Calculated properties

According to PBEsol ΔSCF on r²SCAN+rVV10 geometries, a surface Ge atom (bonded to 3 Ge, and to O of the adsorbate; 1.7 Å below the adsorbate-free surface's top heavy atom) beside reacted CO (turned into CHO2 (with OH from the slab, on Ge)) on (2×1)-reconstructed Ge(100) surface with one Ge–OH and one Ge–H per dimer, all Ge–OH on the same side of the row (coverage 0.78 × 10¹⁴ cm⁻²) (remark: a 3p hole stands in for the 3d one; other products may be lower) has an E_B(Ge 3d5/2) (adsorbate-free surface E_vac = 0, calibrated to one experimental line) of 34.50 eV and a Ge 3d5/2 binding energy shift relative to the substrate peak of 0.63 eV.